Calculated properties

Sn$_2$TiO$_4$ [P4$_2$/mbc] by LDA (remark: doubtful: it includes the strain energy of another functional's geometry) → enthalpy of formation -2.4 eV atom⁻¹